Calculated properties

With ωB97M-V/SMD//B3LYP-D4 with no outer waters, we obtain for [Ti(C6H4O2)2(H2O)2](aq) (distorted octahedral, singlet, ligand bound by 4 phenolic O; ligand, in any protonation state: catecholate) a lowest Wiberg bond order from Ti to the ligand's phenolic O of 0.69, a highest Wiberg bond order from Ti to the ligand's phenolic O of 0.83, a lowest Wiberg bond order from Ti to water of 0.31 and a highest Wiberg bond order from Ti to water of 0.33.